crystal & space group & theory & magnetization M [μ_B/atom] \\
\hline
Ra$_{2}$YNbO$_{6}$ & No. 225 & DFT-r2SCAN & 0.00 \\
Bi$_{2}$CoHfO$_{6}$ & No. 146 & r2SCAN+U & 0.00 \\
NaPb$_{2}$PdF$_{11}$ & No. 12 & DFT-r2SCAN & 0.00 \\
Ca2La2N3I & R-3m & DFT-HSE06 & 0.00 \\
BaFeSb$_{2}$ & No. 129 & DFT-PBE & 0.00 \\
BaCdSbF & No. 129 & r2SCAN+rVV10 & 0.00 \\
Ruddlesden-Popper Ba$_{3}$Zr$_{2}$S$_{7}$ & No. 139 & r2SCAN+rVV10 & 0.00 \\
Rb$_{2}$AgF$_{6}$ & No. 139 & DFT-r2SCAN & 0.00 \\